Computed values

| Compound | Symmetry | Case | Method | Remark | Average electron effective mass [m0] | measured |
|---|---|---|---|---|---|---|
| Zn3Cs2N2S | P6/mmm, hexagonal | - | revPBE | - | 0.29 | - |
| cubic perovskite barium titanate | - | +2% biaxial strain in the (111) plane | PBE | - | 0.61 | BaTiO3 (P4mm): electron mass = 6.5 m_e (n-type) |
| Ga2AlP2Sb | Imm2 | -2.25% biaxial strain in the (001) plane | PBE | doubtful | 0.21 | - |
| AlGa2PAs2 | P3m1, trigonal | - | AM05 | - | 0.07 | - |
| 2H-CuYO2 | P6_3/mmc, hexagonal | at 3 GPa | r2SCAN+rVV10 | doubtful | 0.76 | - |
| cubic strontium fluoride | - | - | LDA | - | 0.50 | - |
| lanthanum bismuth aluminum oxide (LaBiAl2O6) | Fm-3m, cubic | on the lattice of LaLuAl2O6 | PBEsol | - | 0.24 | - |
| indium aluminum nitride (In3AlN4) | Cm, monoclinic | +1.5% biaxial strain in the (001) plane, other dimensions held | r²SCAN | - | 0.09 | - |
| calcium strontium titanium oxide (Ca2SrTi3O9) | Amm2, orthorhombic | - | PBEsol+U | - | 0.73 | - |
| Al4GaP3As2 | Imm2, orthorhombic | - | PBE | doubtful | 0.35 | - |
| copper indium scandium oxide (Cu2InScO4) | P-3m1, trigonal | - | PBE | - | 0.49 | - |
| Cd6S2SeTe3 | Cm, monoclinic | +1% biaxial strain in the (001) plane | LDA | - | 0.06 | - |
| aluminum gallium nitride (AlGa3N4) | P3m1, trigonal | -1.5% uniaxial strain along [11-20] | r²SCAN | - | 0.22 | - |
| Sc2GaAlO6 | P-6m2 | - | PBE | - | 0.58 | - |
| RbCsGe2Cl6 | Pm, monoclinic | - | revPBE+D3(BJ) | - | 1.33 | - |
| cadmium magnesium telluride (CdMg5Te6) | C2, monoclinic | +1% uniaxial strain along [010] | LDA | - | 0.40 | - |
| TiSiO4 | Pmc21 | - | LDA | doubtful | 2.19 | - |
| Tl6ClBr5 | C2/m, monoclinic | - | r²SCAN | doubtful | 0.24 | - |
| barium zinc sulfide (Ba2ZnS3) | Pnma, orthorhombic | -1.5% biaxial strain in the (001) plane, other dimensions held | PBE | - | 0.55 | - |
| indium gallium aluminum nitride (In2GaAlN4) | Pm, monoclinic | +2% uniaxial strain along [010], other dimensions held | PBEsol | - | 0.10 | - |
| Cs2FeCdGe6N6 | Fm-3m | - | LDA | - | 0.72 | - |
| hafnium molybdenum oxide (HfMoO5) | C2, monoclinic | - | PBE | - | 2.10 | - |
| indium gallium oxide (InGaO3) | R32, rhombohedral | - | LDA | - | 0.19 | - |
| cesium silver gallium chloride (Cs2AgGaCl6) | P-3m1, trigonal | +2.4% uniaxial strain along [0001], other dimensions held | PW91 | - | 0.75 | - |